Simulation summary

1. W2V2O11 (Cmm2): r2SCAN+U total magnetic moment per atom 0.0 μ_B/atom
2. Mn3Cr2As3 (I4/mmm): DFT (r2SCAN) total magnetic moment per atom 0.6 μ_B/atom
3. InGeTe2 (P4/mmm): DFT (r2SCAN) total magnetic moment per atom 0.0 μ_B/atom
4. Na3CN5 (Pm-3m): SCAN total magnetic moment per atom 0.0 μ_B/atom
5. GaIn8Cu3Se14 (P1): DFT (r2SCAN) total magnetic moment per atom 0.0 μ_B/atom
6. Zr4Nb4Ni (Cmc21): DFT (r2SCAN) total magnetic moment per atom 0.0 μ_B/atom
7. RhSbSe (Pca2_1): DFT (r2SCAN) total magnetic moment per atom 0.0 μ_B/atom
8. YGd2H3O3 (Imm2): DFT (r2SCAN) total magnetic moment per atom 0.0 μ_B/atom
9. InCaCsS3 (C2/c): vdW-DF3-opt2 total magnetic moment per atom 0.0 μ_B/atom
10. AlAs3Te6 (Cm): HSEsol total magnetic moment per atom 0.0 μ_B/atom
11. NbGaMg2O6 (R3): DFT (r2SCAN) total magnetic moment per atom 0.0 μ_B/atom
12. Sr2Ti2O5 (P4/mmm): DFT (r2SCAN) (remark: the magnetic order is undecided) total magnetic moment per atom 0.0 μ_B/atom
13. HfZrN2 (I41/amd): DFT (r2SCAN) total magnetic moment per atom 0.0 μ_B/atom
14. Nb15Si4N21 (P-6m2): DFT (r2SCAN) (remark: the magnetic order is undecided) total magnetic moment per atom 0.0 μ_B/atom
15. ErMgHg2 (Fm-3m): DFT-LDA (remark: 4f moments left out) total magnetic moment per atom 0.0 μ_B/atom
16. ReTi3 (Fm-3m): DFT (r2SCAN) total magnetic moment per atom 0.6 μ_B/atom
17. Ca2CuNi2V3O12 (P21/c): r2SCAN+U total magnetic moment per atom 0.0 μ_B/atom
18. MgZn5Be4S10 (Cm): DFT (r2SCAN) total magnetic moment per atom 0.0 μ_B/atom
19. Ga2AlP3 (I-4m2): DFT (r2SCAN) total magnetic moment per atom 0.0 μ_B/atom
20. Mg3Tl2Te4 (Ibam): r2SCAN+rVV10 total magnetic moment per atom 0.0 μ_B/atom
21. YTe2 (P-3m1): r2SCAN+D4 total magnetic moment per atom 0.0 μ_B/atom
22. Nb3YO6 (R32): hybrid DFT (HSE06) total magnetic moment per atom 0.0 μ_B/atom
23. In2Sb3O10 (P-42_1m): DFT (PBEsol) total magnetic moment per atom 0.0 μ_B/atom
24. NiSiTe (Pbca): DFT (r2SCAN) total magnetic moment per atom 0.0 μ_B/atom